compound, case, theory, remark, result
amorphous indium-zinc oxide (1:2 In:Zn), "O atom (bonded to 1 In and 3 Zn; 2.92 Å from the defect) at interstitial H (charge -1; as a hydroxyl; nearest metals Zn at 2.2 Å, In at 2.5 Å, Zn at 2.5 Å, Zn at 2.6 Å and Zn at 2.7 Å)", LAK on r²SCAN geometries, "such values missed their lab check; a learned potential made the glass; it may ionize in a larger cell; metals trap two of the electrons, and in HSE06 such forms are almost never as stable as charge +1; includes a lasting rearrangement of the glass", ¹⁷O quadrupolar coupling constant C_Q -1.47 MHz
splitting of CH3OH* into CH3* and OH* on the (110) face of molybdenum with preadsorbed chlorine at 8.9 × 10¹⁴ cm⁻², supercell area of 1.12 nm², RPBE//rev-vdW-DF2, "the layer rearranges into a higher form than its reference, and a lower one may exist; it binds differently on the clean surface", "change in apparent activation energy relative to the clean surface, both measured from the gas phase 1.45 eV"